DFT results

| Formula | Space group | Case | Functional | Remark | Result |
|---|---|---|---|---|---|
| AlCTi2 | P6_3/mmc, No. 194 | MAX phase, [10-10] uniaxial tension, transverse stresses relaxed | r²SCAN | past the first instability in r2SCAN | shortest Ti–C bond length at peak stress among bonds present in the unstrained crystal 2.09 Å; maximum Ti–C bond length at peak stress (bonds as defined in the unstrained crystal) 2.46 Å; shortest interatomic distance d(Al–Al) at the highest stress for pairs that were neighbours before straining 2.98 Å; max. Al-Al interatomic distance at max. stress (zero-strain neighbor list) 3.51 Å; shortest Ti–Al bond length at peak stress among bonds present in the unstrained crystal 2.92 Å; maximum Ti–Al bond length at peak stress (bonds as defined in the unstrained crystal) 2.95 Å |
| rhombohedral LaAlO3 | R-3c | Cu on Al's site, charge +2, atom: Al with 6 O at 1.86 to 1.99 Å, 3.9 Å from the defect | r²SCAN ΔSCF | such values missed their lab check, which had only other elements; the ground state's spin is unsure | initial-state contribution to the Al 2p core-level shift relative to the perfect crystal 0.32 eV |
| bond cleavage in (CH3)3CNH2* to yield (CH3)3CNH* and H* on Mo(110) with an acetylacetonate adlayer of 2.3 ligands nm⁻² | - | 1.75 nm² cell, acac: acetylacetonate | r²SCAN+rVV10//rev-vdW-DF2 | the same calculation in rev-vdW-DF2 missed its lab check on clean surfaces' barriers; the layer has a lower arrangement that the search missed; the barrier may be too high, as the path starts above the reactants' lowest state; any barrier to entering the layer is left out | apparent activation barrier, referenced to the gas-phase reactant 0.00 eV |
| clean monoclinic HfO2(-111) surface | - | Cl atom (in Cl5W; bonded to W; Cl-W 2.34 Å) of reacted WCl6 (split into Cl5W (on Hf and O) and Cl (on Hf)), at a coverage of 0.76/nm² | r²SCAN ΔSCF on r²SCAN+rVV10 geometries | its lab check passed, but had no case like this; other products may be lower; less sure, as electrons probably drifted into a level that the hole pulls down | Cl 2p3/2 binding energy (referenced to the vacuum level of the adsorbate-free surface, calibrated to one measured line) 203.73 eV |
| MoN | Pnma | O trapped at a vacancy of N, O next to 6 Mo and 3 N, including the vacancy's formation, O taken from O2 gas, removed N referred to the pure element | PBEsol on rescaled r²SCAN geometries | not checked against measurements; the defect's cell may have distorted, which slightly raises its energy | solution energy without ZPE correction -0.60 eV; energy of solution corrected for zero-point vibrations using r2SCAN frequencies -0.58 eV |
| ruthenium metal | P6_3/mmc, No. 194 | chlorine-fluorine complex with each atom occupying its own ruthenium vacancy in an off-centre position, 96-atom supercell, d(Cl–F) = 2.58 Å, site separation 2.71 Å, no common host neighbours, Cl coordinated by 4 Ru, F by 3 Ru | r²SCAN | this method missed its lab check on indium's pairs in Cu and Ag; may include binding to the vacancies beside the guests | E_bind (> 0 attractive, < 0 repulsive) 1.394 eV |
| gas-phase reaction Co(tmeda)Cl2 + Cl → Co(CH3N(CH3)CH2CHN(CH3)CH3)Cl2 + HCl | - | tmeda: tetramethylethylenediamine | ωB97X-D3(BJ) | spin-contaminated | entropy change of the reaction at 298 K and 1 bar 40.1 J/(mol K); zero-point energy correction to the reaction enthalpy -18.4 kJ mol⁻¹ |
| antiferrodistortive strontium titanium oxide | - | Ti-site W (WTi), spin-polarized, total moment 0 μB at charge state +2 and 1 μB at charge state +1 | HSE | depends on the cell's size; may include a distortion of the host itself; such barriers missed their lab check, and real ones can be far lower | Eb,n (classical, CC diagram, q = +2 before capture) 0.14 eV; classical barrier to hole trapping by the defect in charge state +1, from configuration-coordinate curves 1.61 eV |
| elementary step *SiH3Cl → *SiH2Cl + *H on Si-terminated C54-TiSi2(111) in the presence of 10.3 preadsorbed CH3 per nm² | - | 1.36 nm² surface supercell | r²SCAN+rVV10//rev-vdW-DF2 | the same calculation in rev-vdW-DF2 missed its lab check on clean surfaces' barriers; the surface itself rearranges; the layer rearranges into a lower form than its reference; the layer has a lower arrangement that the search missed; counts from the reactant's rearranged layer; the top may be too high, as its layer is in a higher form than the reactant's; may include a further rebuilding of the surface; the barrier may be too low, as DFT didn't follow the whole path | activation energy (Ea) relative to the adsorbed reactant state 1.96 eV |
| Cl abstraction from adsorbed SiClOC(CH3)(CHC(CH3)(O)) to give adsorbed SiOC(CH3)(CHC(CH3)(O)) and adsorbed Cl on the Sc/Si-terminated ScSi(010) surface (axes c < a < b) | - | - | RPBE//rev-vdW-DF2 | the top lies below the separated reactants or products | activation energy (Ea) relative to the adsorbed reactant state -0.03 eV |
| Ge(111):F (1 F per top Ge) | - | etch step (*Ge)3GeF + H(g) → (*Ge)2GeHF + *Ge• (H• breaking the Ge-Ge back bond), 1.25 nm² supercell | HSE06-D3(BJ)//r²SCAN+rVV10 | not checked against measurements; a structure isn't fully relaxed; its electronic state is in doubt | energy of reaction (infinitely separated reactants to product) -0.90 eV |
| gas-phase oxidative addition Ir(hfac)(CO) + CH4 -> IrH(hfac)(CH3)(CO) (hfac = hexafluoroacetylacetonate) | - | hfac: hexafluoroacetylacetonate | PBE0-D3(BJ)//ωB97X-D3(BJ) | the same calculation in ωB97M-V missed its lab check on activation energies | singlet TS enthalpy at 298 K with respect to the isolated reactants (step 2 of 2) -99.9 kJ mol⁻¹ |